DFT-r2SCAN run on La₂IrCu in No. 11 finished: minimum Ir–Cu interatomic distance = 2.79 Å, minimum La–Ir interatomic distance = 2.98 Å
DFT-r2SCAN run on Ca₅Ni₉P₇ in No. 174 finished: minimum Ni–P interatomic distance = 2.16 Å, minimum Ca–P interatomic distance = 2.78 Å, minimum Ca–Ni interatomic distance = 2.85 Å
DFT-r2SCAN run on Ca₂RhCuGa in No. 44 finished: minimum Rh–Ga interatomic distance = 2.48 Å, minimum Cu–Ga interatomic distance = 2.53 Å, minimum Ca–Rh interatomic distance = 3.04 Å
DFT-r2SCAN run on KAl2VO6 in C2/c finished: minimum V–O interatomic distance = 1.70 Å, minimum Al–O interatomic distance = 1.79 Å, minimum K–O interatomic distance = 2.69 Å
DFT-r2SCAN run on Ti₄Pt₂Ga₅ in No. 10 finished: minimum Pt–Ga interatomic distance = 2.56 Å, nearest-neighbour spacing d(Ga–Ga) = 2.64 Å, minimum Ti–Pt interatomic distance = 2.68 Å
r2SCAN+U run on K2Co2(SO4)3 in P212121 finished: minimum S–O interatomic distance = 1.47 Å, minimum Co–O interatomic distance = 2.06 Å, minimum K–O interatomic distance = 2.80 Å
r2SCAN+rVV10 run on C₁₂H₁₆CuN₄O₄ in No. 14 finished: minimum H–C interatomic distance = 1.08 Å, minimum C–O interatomic distance = 1.24 Å, minimum N–C interatomic distance = 1.32 Å, minimum Cu–O interatomic distance = 1.98 Å
DFT-r2SCAN run on Sr4Rh2Ga3 in C2/m finished: minimum Rh–Ga interatomic distance = 2.54 Å, minimum Sr–Rh interatomic distance = 3.00 Å